With r2SCAN meta-GGA, we obtain for SnAgDy (space group P63mc) an electrons per atom (filled shells, Dy 5d) of 2.2, a band centre from the Fermi level (filled shells, Dy 5d) of -2.60 eV, an electrons per atom (filled shells, Ag 4d) of 9.7, a band centre from the Fermi level (filled shells, Ag 4d) of -5.61 eV, an electrons per atom (filled shells, Sn 5s) of 1.4 and a band centre from the Fermi level (filled shells, Sn 5s) of -8.01 eV.